ωB97M-V/SMD//B3LYP-D4 gives the GaCl₂(H₂O)-OGa(OH)₂(H₂O) cluster model of Ga₂O₃ at the second transition state of gallium–oxygen bond scission by HF₂⁻ in aqueous medium (3 further explicit waters, etchant at 1 mol/L, a path on which the metal first binds the new group; at this point: Ga-F forms and H transfer) a Wiberg index of the scissile Ga–O bond to the leaving group of 0.52, a net atomic charge of the gallium centre from intrinsic atomic orbitals of 1.08 e, an intrinsic atomic orbital (IAO) charge of the departing oxygen of -0.83 e and a Wiberg index of the developing Ga···F bond of 0.16.

ωB97M-V/SMD//B3LYP-D4 predicts that transition state 2 in the aqueous-phase scission of the Ga-O bond of Ga(OH)₂(H₂O)-OGa(OH)₂(H₂O), a cluster model of Ga₂O₃, by the HF₂⁻ anion accompanied by NH₄⁺ (3 further explicit waters, etchant at 1 mol/L, its parts already together, a path on which the metal first binds the new group; at this point: Ga-F forms and H transfer) has a Wiberg index of the scissile Ga–O bond to the leaving group of 0.50, a net atomic charge of the gallium centre from intrinsic atomic orbitals of 1.38 e, an intrinsic atomic orbital (IAO) charge of the departing oxygen of -0.84 e and a Wiberg index of the developing Ga···F bond of 0.12.

ωB97M-V/SMD//B3LYP-D4 predicts that GaCl₂(H₂O)–OGa(OH)₂(H₂O) in an aqueous environment (starting species, no attack yet on the dash-marked bond) has a Wiberg index of the scissile Ga–O bond to the leaving group of 0.47, a net atomic charge of the gallium centre from intrinsic atomic orbitals of 1.10 e, an intrinsic atomic orbital (IAO) charge of the departing oxygen of -0.81 e, an ε_HOMO of -10.901 eV and an energy of the lowest unoccupied molecular orbital (which may be diffuse) of 0.189 eV.

ωB97M-V/SMD//B3LYP-D4 predicts that Ga(OH)₂(H₂O)–OZn(OH)(H₂O)₂ in an aqueous environment (starting species, no attack yet on the dash-marked bond) has a Wiberg index of the scissile Ga–O bond to the leaving group of 0.54, a net atomic charge of the gallium centre from intrinsic atomic orbitals of 1.37 e, an intrinsic atomic orbital (IAO) charge of the departing oxygen of -0.97 e, an ε_HOMO of -10.347 eV and an energy of the lowest unoccupied molecular orbital (which may be diffuse) of 0.293 eV.